Computed values

formula, space group, case, functional, result
"(Mg, Te) co-doped GaP–45% GaAs (10^18.5 cm⁻³ Mg, 10^18.2 cm⁻³ Te) annealed at 500 °C after growth at 1000 °C in 10^−2 bar of hydrogen at anion share 0.78", -, -, VASP (PBEsol with hybrid band edges), log10 hole carrier concentration (cm-3) 18.16; solid solubility as log10(atoms/cm³) 18.91; supersaturation (μ − μ_sat) -0.203 eV
lithium thorium telluride Li2ThTe3, No. 148, interstitial hydrogen, "the study of a defect (r2SCAN+rVV10, against HSE06's band edges)", mid-gap defect formation energy in the most favourable chemical-potential limit 1.23 eV; E_f(H_i⁺) at the VBM referenced to H2(g) 0.62 eV
Y3IrPt2Sn3 intermetallic, No. 189, -, r²SCAN, mass density 10.36 g/cm3; energy relative to the most stable decomposition products -37 meV per atom; cohesive energy Ec 5.64 eV atom⁻¹; total density of states (TDOS) at EF 0.39 per eV per atom
CoPS (cobalt phosphosulfide), No. 198, "(100) surface plane, ISPIN = 1", r²SCAN, ionisation energy 5.33 eV
Ca2Ir intermetallic, No. 225, (111) surface plane, PBE, γ_surf 0.59 J/m^2
antiperovskite Ca3AuN(310) slab, -, -, r2SCAN+rVV10, γ_surf 0.93 J/m^2
magnesium nickel germanide MgNi2Ge, No. 225, -, r²SCAN, mass density 7.14 g/cm3; energy relative to the most stable decomposition products 115 meV per atom; cohesive energy Ec 3.97 eV atom⁻¹; total density of states (TDOS) at EF 0.51 per eV per atom
c-sodium thioantimonate, -, -, r²SCAN, magnetic moment 0.00 μ_B/atom